Task: estimate the rev-vdW-DF2 result for an ordered monolayer of the carboxylic acid C7HF5O2 (R-COOH → RCOO* + ½ H2, R = pentafluorophenyl) on unmodified nickel (111) (2.75 × 10¹⁴ molecules/cm², 1 per cell) (remark: this kind of calculation missed its lab check).
Answer: monolayer thickness (from the uncoated surface's top atom to the molecules', not counting H) 8.2 Å

Q: What does rev-vdW-DF2 give for an ordered monolayer of the aminosilane C15H36N2Si (O-H* + R-SiMe2(NMe2) → O-SiMe2R* + HNMe2, R = 11-aminoundecyl) on 4H-SiC(0001), with one OH on each top Si atom (2.44 molecules per nm², 1 per cell) (remark: this kind of calculation missed its lab check; on the hexagonally stacked one of this polytype's two terraces)?
A: The monolayer thickness (from the uncoated surface's top atom to the molecules', not counting H) is 9.7 Å.

Task: estimate the rev-vdW-DF2 result for an ordered monolayer of the sulfonic acid C6H6O3S (R-SO3H → RSO3* + ½ H2, R = phenyl) on bare Au(111) (3.43 molecules per nm², 1 per cell) (remark: this kind of calculation missed its lab check; without the herringbone reconstruction).
Answer: monolayer thickness (from the uncoated surface's top atom to the molecules', not counting H) 7.2 Å

Q: What does rev-vdW-DF2 give for an ordered monolayer of the amine C8H19N (R-NH2 → RNH2*, R = octyl) on bare RuAl(110) (3.99 molecules per nm², 1 per cell) (remark: this kind of calculation missed its lab check; r2SCAN+rVV10's magnetism here may be an artefact)?
A: The monolayer thickness (from the uncoated surface's top atom to the molecules', not counting H) is 8.9 Å.

Q: What does rev-vdW-DF2 give for an ordered monolayer of the phosphonic acid C6H6F9O3P (R-PO(OH)2 → RPO3H* + ½ H2, R = 1H,1H,2H,2H-perfluorohexyl) on unmodified aluminum (111) (2.9 × 10¹⁴ molecules/cm², 1 per cell) (remark: this kind of calculation missed its lab check)?
A: The monolayer thickness (from the uncoated surface's top atom to the molecules', not counting H) is 9.6 Å.

Task: estimate the rev-vdW-DF2 result for an ordered monolayer of the phosphonic acid C8H19O3P (R-PO(OH)2 → RPO3H* + H*, R = octyl, H* on a surface anion) on bare La$_2$O$_3$(0001) in its hexagonal polymorph (2.99 × 10¹⁴ molecules/cm², 2 per cell) (remark: this kind of calculation missed its lab check; protons moved, so the layer isn't quite the equation's product; includes a rearrangement of the surface).
Answer: monolayer thickness (from the uncoated surface's top atom to the molecules', not counting H) 8.0 Å

Q: What does rev-vdW-DF2 give for an ordered monolayer of the carboxylic acid C3H6O2 (R-COOH → RCOO* + ½ H2, R = ethyl) on bare NiAl(110) (4.33 molecules per nm², 1 per cell) (remark: this kind of calculation missed its lab check)?
A: The monolayer thickness (from the uncoated surface's top atom to the molecules', not counting H) is 4.4 Å.

Q: What does rev-vdW-DF2 give for an ordered monolayer of the amine C12H27N (R-NH2 → RNH2*, R = dodecyl) on bare rutile SnO2(110) (2.33 molecules per nm², 1 per cell) (remark: this kind of calculation missed its lab check; sensitive to the slab's thickness)?
A: The monolayer thickness (from the uncoated surface's top atom to the molecules', not counting H) is 6.9 Å.

Task: estimate the rev-vdW-DF2 result for an ordered monolayer of the sulfonic acid C10H5F17O3S (R-SO3H → RSO3* + ½ H2, R = 1H,1H,2H,2H-perfluorodecyl) on unmodified ruthenium (0001) (2.27 × 10¹⁴ molecules/cm², 1 per cell) (remark: this kind of calculation missed its lab check).
Answer: monolayer thickness (from the uncoated surface's top atom to the molecules', not counting H) 12.1 Å

Task: estimate the rev-vdW-DF2 result for an ordered monolayer of the sulfonic acid C18H38O3S (R-SO3H → RSO3* + H*, R = octadecyl, H* on a surface anion) on Al$_2$O$_3$(1$\bar{1}$02) (α phase, clean surface) (2.74 × 10¹⁴ molecules/cm², 2 per cell) (remark: this kind of calculation missed its lab check).
Answer: monolayer thickness (from the uncoated surface's top atom to the molecules', not counting H) 13.7 Å

Task: estimate the rev-vdW-DF2 result for an ordered monolayer of the carboxylic acid C8H8O2 (R-COOH → RCOO* + ½ H2, R = benzyl) on unmodified copper (111) (4.55 × 10¹⁴ molecules/cm², 2 per cell) (remark: this kind of calculation missed its lab check).
Answer: monolayer thickness (from the uncoated surface's top atom to the molecules', not counting H) 7.4 Å

Task: estimate the rev-vdW-DF2 result for an ordered monolayer of the thiol C12H26S (R-SH → RS* + H*, R = dodecyl, H* on a surface anion) on uncoated MgO(100) substrate (3.25 × 10¹⁴ molecules/cm², 2 per cell) (remark: this kind of calculation missed its lab check; protons moved, so the layer isn't quite the equation's product).
Answer: monolayer thickness (from the uncoated surface's top atom to the molecules', not counting H) 11.2 Å